the reaction HCOOH* → COOH* + H* on Ru(0001) precovered with 2.9 CH2CHCH2 per nm², 1.02 nm² cell | harmonic transition-state theory on optB88-vdW//rev-vdW-DF2 (remark: the same calculation in rev-vdW-DF2 missed its lab check on clean surfaces' barriers) | log10(kf/s⁻¹) at 200 °C: 7.0 | log10(kf/s⁻¹) at 300 °C: 7.9 | log10(kf/s⁻¹) at 400 °C: 8.6 | log₁₀(k_−1/s⁻¹), reverse step, per site with θ = 1 for each reacting adsorbate, T = 300 °C: 3.2
monoclinic HfO2 (P21/c, monoclinic), defect pair of a vacant O site and a substitutional N impurity at the O site (Va_O–N_O), on the O site with 4 Hf neighbours at a mean 2.20 Å and the O site with 3 Hf neighbours at a mean 2.08 Å, net spin 1 μB at charge 0 and 0 μB at charge -1, in a metastable form at charge -1 | HISS | configuration-coordinate difference ΔQ between the q = 0 and q = -1 equilibrium geometries: 3.31 amu^½ Å | maximum atomic displacement between charge states 0 and -1: 0.16 Å
zinc-blende Si0.5Ge0.5 (F-43m, cubic), interstitial W atom (W_i), an ordered alloy, charge +1, spin 1/2, about C3v symmetry, nucleus: Si with 4 Ge at 2.39 to 2.41 Å, 4.6 Å from the atom with the most spin, mean of 6 alike | HSE06 (remark: sensitive to the k-mesh; the isotropic part lacks core polarization) | smallest-magnitude principal value of the ²⁹Si hyperfine tensor: 3.97 MHz | median-magnitude eigenvalue of A(²⁹Si): 4.27 MHz | largest-magnitude principal value of the ²⁹Si hyperfine tensor: 4.95 MHz
Al(C2H5)3 adsorbed on Al-terminated θ-CuAl2(001) precovered with 3.3 (Cp) per nm², 1.83 nm² cell | optB88-vdW//rev-vdW-DF2 (remark: the same calculation in rev-vdW-DF2 missed its lab check on clean surfaces; the clean surface's cell may differ in width; it binds differently on the clean surface) | ΔΔE_ads vs. clean surface (positive = weaker binding): 0.04 eV
single Si atom adsorbed on monolayer WS2 | r²SCAN+rVV10 | d(ad–S), shortest, most stable site: 2.20 Å | elevation above the unadsorbed surface's outermost atom at the energetically lowest site: 2.20 Å | Bader charge in the most favourable adsorption site: 0.45 e | absolute value of the Hirshfeld-projected spin moment on the adatom, most stable site: 1.27 μB
m-ZrO2, defect pair of a substitutional Ti impurity at the Zr site and a substitutional C impurity at the O site (Ti_Zr–C_O), charge -1, spin 1/2, on the O site with 4 Zr at a mean 2.21 Å, about C1 symmetry, nucleus: Zr with 6 O at 2.04 to 2.32 Å and 1 C at 2.26 Å, 2.26 Å from the atom with the most spin | PBEsol on HSE06 geometries (remark: hardly checked against measurements for such a metal; this charge is never the stable one; the isotropic part is numerically unsure by about 3 MHz; the isotropic part lacks core polarization) | ⁹¹Zr isotropic hyperfine coupling constant: -23.6 MHz
Fe(CO)4⁻ formation through loss of neutral N2 in DEA to gaseous Fe(CO)4(N2) | PBE0-D3(BJ)//ωB97X-D3(BJ) (remark: not checked against measurements; the double hybrid and the other functionals disagree) | thermodynamic threshold energy at 0 K: -1.71 eV
dissociation of adsorbed cyclo[CH(SiCl2)CHCHCHCH] into adsorbed Cp and SiCl2 on the Si-terminated HfSi(210) surface (lattice parameters b < c < a) | rev-vdW-DF2 (remark: not checked against measurements) | ΔE_rxn (species adsorbed separately): -0.42 eV
4H-SiC, defect pair of a substitutional Ti impurity at the Si site and a substitutional Mg impurity at the Si site (Ti_Si–Mg_Si), on the hexagonal site of Si and the quasi-cubic site of Si, net spin 3 μB at charge +1 and 2 μB at charge 0 | HISS (remark: the spin is unsure; the pair isn't bound at some charges; such values missed their lab check) | reorganisation energy λ for q = +1, starting at the q = 0 equilibrium geometry: 0.39 eV | mean number of phonons emitted (Huang–Rhys factor) on relaxing in charge state +1 from the charge 0 geometry: 6.1 | effective vibrational energy ħΩ of the charge +1 state along the +1/0 configuration coordinate: 57 meV | reorganisation energy λ for q = 0, starting at the q = +1 equilibrium geometry: 0.38 eV | mean number of phonons emitted (Huang–Rhys factor) on relaxing in charge state 0 from the charge +1 geometry: 5.5 | effective vibrational energy ħΩ of the charge 0 state along the +1/0 configuration coordinate: 61 meV
amorphous form of Ga2O3, O atom (bonded to 4 Ga; 2.72 Å from the defect) at interstitial H (charge -1; as H on metal; nearest metals Ga at 1.6 Å, Ga at 2.0 Å, Ga at 2.7 Å, Ga at 2.9 Å and Ga at 2.9 Å) | HSE06 on r²SCAN geometries (remark: such values missed their lab check; a learned potential made the glass; usually not the lowest form at this charge) | C_Q(¹⁷O): 2.97 MHz
the Σ9 (114)[1-10] symmetric tilt grain boundary in fcc Cu, pulled along its normal at 0 K with the lateral lattice held, 54-site bicrystal 2.5 Å across at its narrowest with boundaries 12 Å apart, 450 eV cutoff, strain counted from the clean bicrystal's length, tension positive | RPBE (remark: a lower structure of the boundary may exist; the cell's two boundaries interact; not fully relaxed; a rearranged structure's, as it has already given way in part) | normal stress σ at a strain of 17.25%: 9.4 GPa | normal stress σ at a strain of 18%: 9.4 GPa
hydroxylated (101) face of α-cristobalite SiO2 with 4.9 OH nm⁻² present as single silanols, band of the Si-O stretch of OH bonded to Si (2 modes per cell) at the reacting site after the step O-HfI3* + NH3 → O-HfI2(NH2)* + HI (earlier: HfI4 binds at O-H and loses I as HI), 1.6 nm² cell | r²SCAN+rVV10 (remark: such values missed their lab check in r2SCAN+rVV10; the product may have lower forms) | intensity-weighted centroid of the harmonic frequencies: 973 cm-1 | harmonic freq. (deuterated, H → D): 964 cm-1
a-SiBCN containing 8 at.% H (Si28B24N54C8H10 cell), one Xe atom, at one cell's lowest site, centred 3.05 Å from the nearest atom of the undisturbed glass, closest contact Xe to N 3.22 Å | r²SCAN+rVV10 (remark: not checked against measurements; the glass is a bond-switching model; bonds of the glass change; counted from a lower form of the glass) | binding energy of the dissolved species in the host (free gas as zero, negative if bound): -0.18 eV | ΔZPE of dissolution: 0.01 eV
YAl3N4 (Cm, monoclinic), substitutional Sr impurity at the Y site (Sr_Y), an ordered alloy | r²SCAN with HSE06 band edges + a polaron self-interaction correction (remark: the host's gap may be too narrow; this method missed its lab check) | charge-state transition level (-/0) referenced to the VBM: 1.18 eV | charge-state transition level (-/0) under the CBM: 2.53 eV
Ge(OGeH3)2(GeH3)-GeH3 + HF2⁻ in water, Ge-Ge bond cleavage (cluster model of native-oxide-capped germanium), 3 further explicit waters, etchant at 1 mol/L, direct path with no adduct | ωB97M-V/SMD//B3LYP-D4 (remark: this method missed its lab check; no saddle was found, so a constrained structure stands in for it) | electronic energy of the first transition state relative to the separated reactants (Ge-F forms and Ge-Ge breaks): 48.0 kJ/mol
HCl-dosed β-Si3N4(10-10) with 4.5 nm⁻² NH2 and 4.5 nm⁻² NH, at HCl coverage 3.0 nm⁻², 1.32 nm² cell | HSE06//r²SCAN+rVV10 | HOMO level of the slab's upper half relative to vacuum: -6.71 eV | CBM of the slab's upper half vs. vacuum: -1.02 eV
extra Ir atom in amorphous SiOₓ with x = 1.5, charge 0, mean over cells | r2SCAN (remark: the glass is a bond-switching model) | net spin moment at the initial site of the migration path: 1 μB | nearest-neighbour distance of Ir in the initial state of migration: 2.21 Å | E_strain of the glass (initial state of migration): 6.79 eV
a single Pt adatom at an A step (with a square microfacet) of Pd(111) | PBEsol (remark: the same calculation in r2SCAN+rVV10 missed its lab check on metal adatoms; one such structure, met by chance) | adsorption energy from the isolated gas-phase atom, surface-incorporated or rearranged configuration: -6.048 eV
wurtzite AlN (P63mc), Mg on Al's site next to interstitial H, charge -1, spin 1/2, about Cs symmetry, nucleus: Al with 4 N at 1.87 to 1.90 Å, 4.0 Å from the atom with the most spin | DD-PBE0 on HSE06 geometries (remark: this charge is never the stable one) | aluminum-27 nuclear quadrupole coupling eQV_zz/h: 1.96 MHz | spin-up minus spin-down electron count in the atom's Voronoi cell: 0.010 electrons
a single Sn adatom at a close-packed step of Ir(100) | transition-state theory on PBEsol with r²SCAN+rVV10's prefactor (remark: the same calculation in r2SCAN+rVV10 missed its lab check on barriers) | single-path rate of terrace migration by hopping at 25 °C: 0.31 s⁻¹ | single-path rate of terrace migration by hopping at 100 °C: 120 s⁻¹ | single-path rate of terrace migration by hopping at 250 °C: 110000 s⁻¹ | single-path rate of terrace migration by hopping at 400 °C: 5e+06 s⁻¹
gaseous S(NEtMe)2, name: bis(ethylmethylamido)sulfur | ωB97X-D3(BJ) | zero-point vibrational energy (ZPVE): 6.114 eV
amorphous form of In2O3, O atom (bonded to 4 In; 3.93 Å from the defect) at interstitial H (charge -1; as a hydroxyl; nearest metals In at 2.5 Å, In at 2.6 Å, In at 2.7 Å, In at 2.8 Å and In at 2.9 Å) | HSE06 on r²SCAN geometries (remark: such values missed their lab check; a learned potential made the glass; it may ionize in a larger cell; metals trap two of the electrons, and in HSE06 such forms are almost never as stable as charge +1; includes a lasting rearrangement of the glass) | C_Q(¹⁷O): 1.73 MHz
ZrN (Fm-3m), P trapped at a vacancy of Zr, P next to 1 N, including the vacancy's formation, P taken from P2 gas, removed Zr referred to the pure element | RPBE on rescaled r²SCAN geometries (remark: not checked against measurements) | E_sol (no ZPE): 4.73 eV | ΔE_sol (with r2SCAN ZPE correction): 4.77 eV
gaseous InCl3(py), name: trichloro(pyridine)indium | G0W0@ωB97X-D3(BJ)//ωB97X-D3(BJ) (remark: not checked against measurements) | IE of occupied level 20, numbered from the top with degenerate levels merged: 25.3 eV | IE of occupied level 21, numbered from the top with degenerate levels merged: 25.5 eV | IE of occupied level 22, numbered from the top with degenerate levels merged: 25.7 eV | IE of occupied level 23, numbered from the top with degenerate levels merged: 26.6 eV | IE of occupied level 24, numbered from the top with degenerate levels merged: 30.8 eV
In-Ga-Zn oxide (amorphous, 5:1:6 metal atomic ratio), O atom (bonded to 1 In, 1 Ga and 1 Zn; 1.92 Å from the defect) at interstitial H (charge +1; as a hydroxyl; nearest metals Zn at 2.4 Å, Ga at 2.5 Å, In at 2.7 Å, In at 2.7 Å and In at 3.0 Å) | HSE06 on r²SCAN geometries (remark: such values missed their lab check; a learned potential made the glass; includes a lasting rearrangement of the glass; the sign means little, as η is near 1) | C_Q(¹⁷O): 3.57 MHz
reaction Pt(MeCp)(CH3)2* → Pt(CH3)2* + (MeCp)* on Si-terminated PtSi(011) (axes b < a < c) | harmonic transition-state theory on RPBE//rev-vdW-DF2 | log10(kf/s⁻¹) at 200 °C: 9.8 | log10(kf/s⁻¹) at 300 °C: 10.4 | log10(kf/s⁻¹) at 400 °C: 10.8
adsorbate-free m-ZrO2(-111), top Zr atom (originally bonded to 6 O) carrying 4 SCH3 (the surface has 4 H on its O atoms), 1.33 nm² cell | r²SCAN+rVV10 (remark: a state may be metastable) | QTAIM charge of the Zr atom: 2.33 e | total Bader charge on the ligands: -2.32 e | outward movement of the Zr atom: 1.83 Å | length of the shortest bond between Zr and a surface atom: 2.01 Å | residual coordination number of the Zr atom to the surface: 2
indium zinc oxide (amorphous, 1 In per 5 Zn), H on metal at an O vacancy holding one H (charge +1) | LAK on r²SCAN geometries (remark: such values missed their lab check, which had only other elements; a learned potential made the glass; some sites include a lasting rearrangement of the glass) | ²H quadrupole coupling e²qQ/h (C_Q), average magnitude over 19 sites: 0.050 MHz | min abs(C_Q) for ²H over 19 sites: 0.028 MHz | maximum magnitude of the ²H quadrupolar coupling constant C_Q over 19 sites: 0.067 MHz | 1σ variation over 19 sites in the unsigned ²H NMR quadrupolar coupling C_Q: 0.011 MHz | mean magnitude of the nuclear quadrupole coupling constant C_Q of ²H over the 7 sites bonded to 1 In and 1 Zn: 0.048 MHz | mean ²H abs(C_Q), 7 sites bonded to 2 Zn: 0.056 MHz
lone Al ad-atom on W(100) | transition-state theory on RPBE with r²SCAN+rVV10's prefactor (remark: the same calculation in r2SCAN+rVV10 missed its lab check on barriers) | single-path hopping rate in the second most favorable direction at 25 °C: 3.2e-14 s⁻¹ | single-path hopping rate in the second most favorable direction at 100 °C: 6.4e-09 s⁻¹ | single-path hopping rate in the second most favorable direction at 250 °C: 0.0072 s⁻¹ | single-path hopping rate in the second most favorable direction at 400 °C: 16 s⁻¹
the reaction O3* → O2* + O* on Rh(211) precovered with 1.7 (Cp) per nm², 1.78 nm² cell | optB88-vdW//rev-vdW-DF2 (remark: the same calculation in rev-vdW-DF2 missed its lab check on clean surfaces' barriers; an adsorbed state may be short-lived; it may split as it lands; the search may have missed a lower arrangement of the layer; no saddle was found on the path) | proposed-path barrier height above the adsorbed initial state: 0.00 eV
Si32P4O74 supercell representing PSG with Si/P = 8, reaction P-O + HBr → P-Br + H-O of one molecule with one P-O bond, at one 1.54 Å bond picked as typical, with the attacked P bonded to 4 O, and the leaving O to 1 P and 1 Si at an angle of 157° to the bond | r²SCAN on r²SCAN+rVV10 geometries (remark: not checked against measurements; the glass is a bond-switching model) | energy of the pre-reaction complex relative to the gas-phase molecule and the bare glass: -0.10 eV
reaction Zr(C2H5)CpCl2* → ZrCpCl2* + C2H5* on Al-terminated D023-ZrAl3(110) | harmonic transition-state theory on RPBE//rev-vdW-DF2 (remark: a bond is so stretched that an adsorbate may be little more than its pieces) | log10(kf/s⁻¹) at 200 °C: 12.9 | log10(kf/s⁻¹) at 300 °C: 12.9 | log10(kf/s⁻¹) at 400 °C: 12.8